alpha-quartz silicon dioxide (space group P3221, No. 154), (C_Si–F_i) defect complex, net spin 0 μB at charge +1 and 1 μB at charge 0 / HISS (remark: the same atoms are lower as another defect; a lower electronic state was found; it has rearranged away from the named sites; such barriers missed their lab check, and real ones can be far lower) / Marcus barrier for electron capture in charge state +1: 0.02 eV / Marcus barrier for hole capture in charge state 0: 0.06 eV
ordered Hf0.5Zr0.5O2 (space group Pc, No. 7), (C_O–C_O) defect complex, polar orthorhombic phase, Hf and Zr in alternate (001) planes, charge -1, spin 1/2, on the O site with 2 Hf and 2 Zr at a mean 2.19 Å and the O site with 2 Hf and 2 Zr at a mean 2.19 Å, about C1 symmetry, nucleus: Zr with 6 O at 2.04 to 2.76 Å and 2 C at 2.17 to 2.21 Å, 2.21 Å from the atom with the most spin / DD-PBE0 on HSE06 geometries (remark: not checked against measurements; this charge is never the stable one) / ⁹¹Zr quadrupole coupling constant CQ: 73.7 MHz
amorphous In-Ga-Zn oxide (In:Ga:Zn = 5:1:6), O atom (bonded to 2 In and 2 Zn at 1.97 to 2.33 Å), defect-free, quenched sample 5 / r2SCAN (remark: such values missed their lab check; a learned potential made the glass; the sign means little, as η is near 1) / ¹⁷O quadrupolar coupling constant C_Q: -2.96 MHz / electric field gradient asymmetry parameter: 0.93
missing N atom near the interface of a Si4O5N2 film on Si(001), 1.7 Å into the amorphous Si4O5N2 from interface 1, at a site bonded to 3 Si / TASK (remark: one site in one model; the carrier is trapped on other atoms nearby; its rebonding leaves an atom further out short of a bond; the same calculation in HSE06 missed its lab check) / Et − Ev (+1/0), Si: 0.29 eV
bixbyite yttria, Fe_Y, on the Y site with 6 O neighbours at a mean 2.28 Å, net spin 4 μB at charge +1 and 5 μB at charge 0 / HSE06 (remark: the host also self-traps holes; such energies were too low in their lab check) / vertical absorption energy for exciting a valence band electron to the defect at charge +1: 2.30 eV
baddeleyite (zirconium dioxide), Sc_Zr, charge 0, spin 1/2, about C1 symmetry, nucleus: O with 3 Zr at 2.05 to 2.21 Å, 2.7 Å from the atom with the most spin / r²SCAN on HSE06 geometries (remark: a lower, rearranged state exists) / ¹⁷O quadrupole coupling constant: -1.60 MHz / Voronoi atomic spin population ρ: 0.075 electrons
Mn at the Cu/rock-salt TaN coincidence interface (Cu(111) ∥ TaN(111), Ta-terminated), one solute atom per 0.72 nm², matched at 13:9 surface cells, rotated by 13.9°, TaN strained by -2.3% and -2.3% / RPBE (remark: the same calculation in r2SCAN missed its lab check; an idealized interface, with no sites tried inside the TaN; the partner has distorted; the conductor would break within itself first) / Rice-Wang change in work of separation per solute atom, solute on the Cu fracture surface (negative if embrittling): 0.16 eV
clean (10-10) surface of wurtzite ZnO, surface Zn atom (bonded to H and 3 O; 0.9 Å below the adsorbate-free surface's top heavy atom) beside the adsorbed product of the step SiH3* → SiH2* + H* (earlier: SiH3(NiPr2) dissociates at its bond to NiPr2), coverage 0.75 per nm² / PBEsol ΔSCF on r²SCAN+rVV10 geometries (remark: its lab check passed, but had no case like this; the product may have lower forms) / EB(Zn 2p3/2) − EB(substrate Zn 2p3/2): 0.54 eV
Si0.5Ge0.5(100)-(2×1), with one Cl on each dimer atom, etch step (*Si)SiCl3 + Cl(g) → *Si• + SiCl4(g) (Cl• breaking the last Si-Si back bond; once the site has reacted with 2 Cl2), at a site where one Si atom starts bonded to Cl at 2.05, Cl at 2.06, Cl at 2.06, Si at 2.46 Å, 1.22 nm² cell / HSE06-D3(BJ)//r²SCAN+rVV10 (remark: this method missed its lab check on barriers; includes the strain of a crowded layer; one random arrangement of the alloy; semilocal DFT tends to lower or remove radicals' barriers; without the halogen atom's spin-orbit coupling) / transition state energy with respect to the separated reactants: 0.25 eV
Re5 cluster on Ti(0001), lowest form found, unreacted with the surface / RPBE (remark: the same calculation in r2SCAN+rVV10 missed its lab check; the slab's magnetism may be an artefact) / binding energy per atom relative to isolated adatoms (positive = bound): 0.36 eV / reaction energy for cluster(N) → cluster(N−1) + isolated adatom, all adsorbed: 0.59 eV / E_form per atom (vs. bulk metal): 0.79 eV / Eb = (E_slab + n E_atom − E_cluster/slab)/n: 6.26 eV / energy required to break up into separate 3- and 2-atom clusters on the surface: 1.06 eV
single interstitial Pd atom in a-Ta50N32O18, relaxed from the largest voids, mean over sites / RPBE on r²SCAN geometries (remark: the same calculation in r2SCAN missed its lab check; a learned potential made the glass; the glass settled further at some sites; other atoms move most in some hops; single hops understate the barrier to diffusion) / smallest single-jump activation barrier: 1.20 eV / saddle-point energy of the lowest-barrier hop relative to bulk Pd: 2.32 eV
gas-phase dissociative ionization e⁻ + Co(vtms)(CO)2(NO) → Co(CO)2(NO) + SiMe3(vinyl)⁺ + 2 e⁻, vtms: vinyltrimethylsilane / B2GP-PLYP-D3(BJ)//ωB97X-D3(BJ) (remark: not checked against measurements) / thermodynamic threshold energy at 0 K: 10.52 eV